Simulation summary

- AcGe$_{3}$Pt (space group I4mm, tetragonal): r2SCAN+rVV10 magnetic moment per atom 0.00 μB per atom
- GeSeSn$_{4}$Te$_{4}$ (space group R3m, rhombohedral): r2SCANh magnetic moment per atom 0.00 μB per atom